When the reaction SiH2Cl2* → SiH2Cl* + Cl* on Ni/Si-terminated NiSi(111) precovered with 1.9 dmap per nm² (1.54 nm² cell, dmap: 1-dimethylamino-2-propoxide) is calculated with harmonic transition-state theory on rev-vdW-DF2 (remark: this method missed its lab check on clean surfaces' barriers; the layer has a lower arrangement that the search missed; the barrier may be too high, as the path starts above the reactants' lowest state; only an estimate, as no saddle converged), the log10 of the reverse rate coefficient in s⁻¹ per surface site at 300 °C, for unit coverages of the reacting species is -3.7 and the log10 of the reactive sticking probability at 300 °C, assuming no blocking by the layer is -5.7. When the C-N pair (CSi–NC) in 3C-SiC (3C polytype, charge 0, spin 1/2, about C3v symmetry, nucleus: Si with 4 C at 1.87 to 1.91 Å, 2.66 Å from the atom with the most spin, mean of 3 alike) is calculated with PBEsol on HSE06 geometries (remark: the isotropic part lacks core polarization), the ²⁹Si Fermi contact term is -23.6 MHz and the anisotropic part b of the silicon-29 hyperfine interaction (where A∥ = a + 2b) is -1.77 MHz. We ran HSE06 ΔSCF on r²SCAN+rVV10 geometries on a B atom (bonded to 3 Cl, and to O of the surface) of intact adsorbed BCl3 on NH$_{2}$-, OH- and NH-terminated amorphous Si$_{2}$N$_{2}$O (1.7, 3.4 and 3.4 per nm², respectively) (coverage 0.85 per nm²) (remark: its lab check passed, but had no case like this; one small patch, and a learned potential made the glass; the surface is metastable, as it has a lower form; a bond of the surface opens) and found that its B 1s core-level binding energy (CLBE, from the surface's pre-adsorption vacuum level, aligned to one measured peak) is 197.10 eV. When the band of the N-H stretch of NH bonded to Hf and Si (one mode per cell) at the reacting site after the step N-H* + N-HfCl3* → (N)2HfCl2* + HCl (earlier: HfCl4 binds at N-H and loses Cl as HCl) on β-Si$_{3}$N$_{4}$(0001) with surface densities of 6.0 nm⁻² for NH$_{2}$ and 6.0 nm⁻² for NH (1.5 nm² cell) is calculated with rev-vdW-DF2 (remark: the product may have lower forms), the mean internuclear distance r of the bonds taking part in the stretch is 1.030 angstrom. We ran r²SCAN ΔSCF on a Zn atom (with a share of the trapped electrons; neighbours O at 1.90, 2.10 and 2.15 Å; nearest metal Zn at 2.37 Å; 1.97 Å from the defect) at an O vacancy holding one H (charge -1; as H on metal; the missing O was bonded to 4 Zn; nearest metals Zn at 1.8 Å, Zn at 1.8 Å, Zn at 2.0 Å, Zn at 2.2 Å and Ga at 3.1 Å) in gallium zinc oxide (amorphous, 1 Ga per 2 Zn) (remark: not checked against measurements; a learned potential made the glass; it may ionize in a larger cell; metals trap two of the electrons, and in HSE06 such forms are almost never as stable as charge +1; without the cell's charged background, about 0.2 eV higher per unit of positive charge) and found that its Zn 2p XPS binding energy shift vs. the mean over Zn atoms in the defect-free film is -0.44 eV. When the Ga-Ga pair (GaZr–GaZr) in monoclinic ZrO$_{2}$ (P2$_{1}$/c, No. 14) (charge -2, atom: O with 1 Ga at 1.96 Å and 2 Zr at 2.14 to 2.17 Å, 2.0 Å from the defect) is calculated with DFT (r2SCAN), the O Bader charge q (ground state) is -1.30 e and the Δq$_{Bader}$(O) relative to the pristine bulk is 0.06 e. When the Si-vacancy pair (SiHf–VO) in ordered Hf$_{0.5}$Zr$_{0.5}$O$_{2}$ (Pc, No. 7) (on the O site with 2 Hf + 1 Zr neighbours at a mean 2.11 Å, net spin 1 μB at charge -1 and 0 μB at charge -2) is calculated with HISS (remark: it has rearranged away from the named sites; such values missed their lab check), the Franck–Condon energy E$_{FC}$ in final charge state -1, from the ground-state geometry of initial charge state -2 is 1.11 eV, the Huang–Rhys factor S for relaxation in charge state -1 from the geometry of charge state -2 is 40, the ħΩ (charge -1, -1/-2 configuration coordinate) is 23 meV, the Franck–Condon energy E$_{FC}$ in final charge state -2, from the ground-state geometry of initial charge state -1 is 1.02 eV, the Huang–Rhys factor S for relaxation in charge state -2 from the geometry of charge state -1 is 27 and the ħΩ (charge -2, -1/-2 configuration coordinate) is 32 meV. We ran r²SCAN+rVV10 on a C atom (bonded to H, 2 C and Zr; one of 5 alike) of intact adsorbed ZrCp(NMe2)3 on Si(100)-(2×1), with one F on each dimer atom (coverage 0.85 per nm²) (remark: at best metastable, as a reacted form is lower) and found that its C–H bond length is 1.08 angstrom, its minimum bond distance r$_{min}$(C–C) is 1.41 angstrom, its d$_{max}$(C–C) is 1.42 angstrom, its C–Zr bond length is 2.50 angstrom and its height along the surface normal, measured from the adsorbate-free slab's topmost heavy atom is 3.8 angstrom. When the In-H pair (In$_{Hf}$–H$_{i}$) in m-HfO$_{2}$ (in its lowest form at each charge) is calculated with HSEsol (remark: not checked against measurements), the (+1/0) charge transition level above the VBM is 0.36 eV, the pressure coefficient of the energy separation from the VBM up to the (+1/0) level is 0 meV/GPa and the pressure dependence of the (+1/0) level depth below E$_{C}$, d(E$_{C}$ − E$_{T}$)/dP is 11 meV/GPa. We ran ωB97M-V/SMD//B3LYP-D4 on the aqueous cleavage of the Sn-O bond of SnF3-OSn(OH)3 (a cluster model of SnO2) by water (3 further explicit waters, in pure water, hydrolysis) (remark: this method missed its lab check; the change with temperature is unreliable; the metal has fewer neighbors than in many solids, so may react far more easily than its film; the metal may hold too few waters; ωB97M-V's barriers on metals are below measured ones; forms with a further bridge, which can be much lower, were left out) and found that its overall free-energy barrier ΔG‡ (80 °C, largest climb from the reactants or any earlier minimum) is 65.3 kJ mol⁻¹, its base-10 logarithm of the per-bond Eyring rate (s⁻¹) in neat water at 80 °C is 3.2, its overall free-energy barrier ΔG‡ (160 °C, largest climb from the reactants or any earlier minimum) is 66.1 kJ mol⁻¹ and its base-10 logarithm of the per-bond Eyring rate (s⁻¹) in neat water at 160 °C is 5.0. When a Zn atom (bonded to 4 O at 1.98 to 2.02 Å) in amorphous Ga-Zn oxide (Ga:Zn = 2:1) (defect-free, quenched sample 7) is calculated with HSE06 on r²SCAN geometries (remark: such values missed their lab check; a learned potential made the glass), the nuclear quadrupole coupling constant C_Q of ⁶⁷Zn is 11.6 MHz. When the Cl$_{2}$/AlN(10$\bar{1}$0) adsorption system with a bare substrate (coverage 1.08 per nm², intact) is calculated with ωB97M-V//r²SCAN+rVV10 (remark: not checked against measurements; at best metastable, as a reacted form is lower in r2SCAN+rVV10), the energy of adsorption, negative when adsorption is favorable is -0.62 eV.